Calculated properties

optB88-vdW//r²SCAN+rVV10 run on amorphous SiO2 film surface with an areal OH density of 4.1/nm², reaction O-H* + SiMe3(OMe) → O-SiMe3* + MeOH (SiMe3(OMe) = methoxytrimethylsilane), 1.45 nm² supercell (remark: r2SCAN+rVV10 missed its lab check on barriers; one patch of a glass that a learned potential made; the slab has a lower form) finished: activation barrier (from the adsorbed state) = 1.50 eV, transition-state energy (relative to the separated reactants) = 0.25 eV
rev-vdW-DF2//r²SCAN+rVV10 run on Cl-terminated Si(100)-(2×1) (one Cl per dimer atom), etch step (*Si)2(*SiCl)SiCl + CF2(g) → (*Si)(*SiCl)SiCl-CF2-*Si (CF2 inserting into the Si-Si back bond), 1.18 nm² surface cell (remark: r2SCAN+rVV10 missed its lab check on barriers) finished: activation barrier (from the adsorbed state) = 0.29 eV, transition-state energy (relative to the separated reactants) = 0.18 eV, reverse barrier = 1.54 eV, overall barrier (largest rise from any state to a later one) = 0.29 eV